Computed values

- Cd3ZnS3Se (Amm2): TASK onset of strong absorption (10 per μm) 4.057 eV, reflectance at 589 nm 15.42 %, refractive index at 589 nm 2.293, extinction coefficient at 589 nm 0.000, refractive index at 193 nm 2.735, extinction coefficient at 193 nm 1.067
- BeCaO2 (#122), +0.5% isotropic strain within the (001) plane: revTPSS onset of strong absorption (10 per μm) 5.713 eV, reflectance at 589 nm 10.45 %, refractive index at 589 nm 1.955, extinction coefficient at 589 nm 0.000, refractive index at 193 nm 2.545, extinction coefficient at 193 nm 0.682
- Ga4AlP2As3 (#44): DFT-HSE06 onset of strong absorption (10 per μm) 2.920 eV, reflectance at 589 nm 29.32 %, refractive index at 589 nm 3.362, refractive index at 193 nm 1.895, extinction coefficient at 193 nm 2.870
- SrCu2GeO4 (#154): DFT-PBEsol onset of strong absorption (10 per μm) 2.171 eV, reflectance at 589 nm 21.45 %, refractive index at 589 nm 2.647, extinction coefficient at 589 nm 0.422, refractive index at 193 nm 2.009, extinction coefficient at 193 nm 0.980
- 4H-SnS2, 2 GPa: rev-vdW-DF2 onset of strong absorption (10 per μm) 1.986 eV, reflectance at 589 nm 35.76 %, refractive index at 589 nm 3.855, extinction coefficient at 589 nm 0.658, refractive index at 193 nm 1.962, extinction coefficient at 193 nm 2.718 [experimental value: SnS2 (P-3m1) at ambient pressure: refractive index = 2.16 (at 589 nm, least principal value)]
- anatase TiO2, uniaxially strained by -1% along [100]: MS0 onset of strong absorption (10 per μm) 3.501 eV, reflectance at 589 nm 19.42 %, refractive index at 589 nm 2.576, extinction coefficient at 589 nm 0.000, refractive index at 193 nm 1.935, extinction coefficient at 193 nm 1.078 [experimental value: unstrained TiO2 (anatase, I41/amd): refractive index = 2.55 (powder)]
- Pb3MoO6 (#12), -3% isotropic strain within the (001) plane: DFT-PBEsol onset of strong absorption (10 per μm) 2.003 eV, reflectance at 589 nm 35.58 %, refractive index at 589 nm 3.847, extinction coefficient at 589 nm 0.628, refractive index at 193 nm 2.056, extinction coefficient at 193 nm 1.406
- SiC (P3m1), -1% uniaxial strain along [1-100]: B1WC onset of strong absorption (10 per μm) 5.642 eV, reflectance at 589 nm 19.00 %, refractive index at 589 nm 2.546, extinction coefficient at 589 nm 0.000, refractive index at 193 nm 3.743, extinction coefficient at 193 nm 0.633 [experimental value: unstrained SiC (α, wurtzite, P63mc): refractive index = 2.65 (300 K)]
- BiCl3 (#59): DFT (LDA) onset of strong absorption (10 per μm) 3.584 eV, reflectance at 589 nm 17.59 %, refractive index at 589 nm 2.445, extinction coefficient at 589 nm 0.000, refractive index at 193 nm 1.174, extinction coefficient at 193 nm 1.390
- 2H delafossite AgAlO2, +2.4% isotropic strain within the (11-20) plane: DFT-HSE06 onset of strong absorption (10 per μm) 4.171 eV, reflectance at 589 nm 13.41 %, refractive index at 589 nm 2.155, extinction coefficient at 589 nm 0.000, refractive index at 193 nm 1.587, extinction coefficient at 193 nm 1.253
- rhombohedral AgBiSe2 (#166), 1.5 GPa: M11 onset of strong absorption (10 per μm) 5.740 eV, reflectance at 589 nm 25.89 %, refractive index at 589 nm 3.072, extinction coefficient at 589 nm 0.000, refractive index at 193 nm 6.695, extinction coefficient at 193 nm 2.593
- Li7TaO6 (#146), shear strain of +1.5% between the [0001] and [11-20] directions: DSH onset of strong absorption (10 per μm) 8.027 eV, reflectance at 589 nm 6.830 %, refractive index at 589 nm 1.708, extinction coefficient at 589 nm 0.000, refractive index at 193 nm 1.944, extinction coefficient at 193 nm 0.000
- Mg7MnO8 (P4/mmm): TASK onset of strong absorption (10 per μm) 7.124 eV, reflectance at 589 nm 5.866 %, refractive index at 589 nm 1.639, extinction coefficient at 589 nm 0.000, refractive index at 193 nm 1.813, extinction coefficient at 193 nm 0.056
- zincblende MgTe, uniaxially strained by -3% along [111]: DFT-PBEsol onset of strong absorption (10 per μm) 3.437 eV, reflectance at 589 nm 21.69 %, refractive index at 589 nm 2.744, extinction coefficient at 589 nm 0.002, refractive index at 193 nm 1.438, extinction coefficient at 193 nm 2.497
- Ga4AlP5 (I-4m2), at 4.5 GPa: TASK onset of strong absorption (10 per μm) 3.916 eV, reflectance at 589 nm 24.26 %, refractive index at 589 nm 2.941, extinction coefficient at 589 nm 0.000, extinction coefficient at 193 nm 3.023
- Sn3GeTe4 (#13), uniaxially strained by +3% along [001]: mBJ (remark: doubtful: so small a gap may close between the k-points) onset of strong absorption (10 per μm) 0.904 eV, reflectance at 589 nm 69.80 %, refractive index at 589 nm 3.618, extinction coefficient at 589 nm 5.156, refractive index at 193 nm 1.354, extinction coefficient at 193 nm 1.711